DFT results

Sb$_2$S$_3$, two-dimensional (2D) nanosheet; DFT-r2SCAN; electron affinity 4.25 eV